DFT results

formula & case & method & remark & dissociation energy at 0 K [eV] \\
\hline
gas-phase dissociation Co(acac)(C4H6)⁺ → Co(C4H6)⁺ + acac & acac: acetylacetonato, ligand: butadiene & ωB97M-V//ωB97X-D3(BJ) & not checked against measurements; a ground state's spin is unsure & 4.07 \\
gas-phase dissociation NbCl4(OSiMe3)⁻ → NbCl4 + OSiMe3⁻ & - & ωB97M-V//ωB97X-D3(BJ) & not checked against measurements & 4.08 \\
gas-phase dissociation Co(CO)2(NO)(NCMe)⁻ (in loosely held pieces) → Co(CO)2(NO)⁻ + MeCN & NCMe: acetonitrile & ωB97M-V//ωB97X-D3(BJ) & not checked against measurements; the ion may have a lower form; spin-contaminated & 0.46 \\
gas-phase dissociation Mg(OiPr)2⁺ → Mg(OiPr) + OiPr⁺ (rearranged) & - & ωB97M-V//ωB97X-D3(BJ) & not checked against measurements & 0.84 \\
gas-phase dissociation Cu(acac)(NCMe)⁻ (rearranged) → Cu(NCMe)⁻ (as loosely held pieces) + acac & NCMe: acetonitrile, acac: acetylacetonato & ωB97M-V//ωB97X-D3(BJ) & not checked against measurements; the ion may have a lower form & 3.03 \\
gas-phase dissociation Ru(NH2)(hfac)(CO)2⁻ → Ru(hfac)(CO)2 + NH2⁻ & hfac: hexafluoroacetylacetonato & ωB97M-V//ωB97X-D3(BJ) & not checked against measurements & 3.48 \\
gas-phase dissociation Co(CO)2(NO)(NMe3)⁺ → Co(CO)2(NO)⁺ + NMe3 & - & ωB97M-V//ωB97X-D3(BJ) & not checked against measurements; spin-contaminated & 1.83 \\
gas-phase dissociation Ti(GeH3)(NMe2)3⁺ → Ti(NMe2)3⁺ + GeH3 & - & ωB97M-V//ωB97X-D3(BJ) & not checked against measurements & 0.79 \\
gas-phase dissociation MoF5(hmds)⁺ → MoF4(hmds) + F⁺ & hmds: bis(trimethylsilyl)amido & ωB97M-V//ωB97X-D3(BJ) & not checked against measurements; the ion is at best metastable & 11.21 \\
gas-phase dissociation WCl5(OSiMe3)⁺ → WCl4(OSiMe3)⁺ + Cl & - & ωB97M-V//ωB97X-D3(BJ) & not checked against measurements; the ion is at best metastable & 0.56 \\
gas-phase dissociation RhCp(NCMe)⁻ → Rh(NCMe)⁻ + Cp & NCMe: acetonitrile & ωB97M-V//ωB97X-D3(BJ) & not checked against measurements; the ion may have a lower form; a ground state's spin is unsure; spin-contaminated & 4.01 \\
gas-phase reaction WCl$_5$(NiPr$_2$)⁻ → WCl$_5$⁻ + NiPr$_2$ & - & ωB97M-V//ωB97X-D3(BJ) & not checked against measurements; far from the other functionals & 2.04 \\
gas-phase dissociation Y(vinyl)3⁻ → Y(vinyl)2 + C2H3⁻ & - & ωB97M-V//ωB97X-D3(BJ) & not checked against measurements & 3.10 \\
gas-phase dissociation YCp2(SH)⁻ → YCp(SH) + Cp⁻ & - & ωB97M-V//ωB97X-D3(BJ) & not checked against measurements & 3.28 \\
gas-phase dissociation CoEt(CO)4⁻ (rearranged) → Co(CO)4⁻ + C2H5 & - & ωB97M-V//ωB97X-D3(BJ) & not checked against measurements; far from the other functionals; the double hybrid and the other functionals disagree & 0.20 \\
the gas-phase dissociation Se(NH2)(NEt2)⁺ → Se(NEt2)⁺ + NH2 & - & ωB97M-V//ωB97X-D3(BJ) & not checked against measurements; the ion is at best metastable & 2.47 \\
gas-phase dissociation TiH(iPr)3⁻ → TiH(iPr)2⁻ (rearranged) + iPr & - & ωB97M-V//ωB97X-D3(BJ) & not checked against measurements & 2.62 \\
the gas-phase dissociation Mo(NtBu)(NMe2)2⁺ → Mo(NtBu)(NMe2) + NMe2⁺ (rearranged) & - & ωB97M-V//ωB97X-D3(BJ) & not checked against measurements & 3.19 \\
gas-phase dissociation YCl2(OtBu)⁻ → YCl2 + OtBu⁻ & - & ωB97M-V//ωB97X-D3(BJ) & not checked against measurements & 4.42 \\
gas-phase dissociation BMe3(OMe2)⁺ → BMe3⁺ + Me2O & - & ωB97M-V//ωB97X-D3(BJ) & not checked against measurements & 1.68 \\
gas-phase dissociation MgCl(NEtMe)⁺ → MgCl⁺ + NEtMe & - & ωB97M-V//ωB97X-D3(BJ) & not checked against measurements & 3.13 \\
gas-phase dissociation TeMe(OSiMe3)⁺ → TeMe + OSiMe3⁺ (rearranged) & - & ωB97M-V//ωB97X-D3(BJ) & not checked against measurements & 1.16 \\
gas-phase dissociation YPhCl2⁻ (rearranged) → YPhCl⁻ (rearranged) + Cl & - & ωB97M-V//ωB97X-D3(BJ) & not checked against measurements & 5.39 \\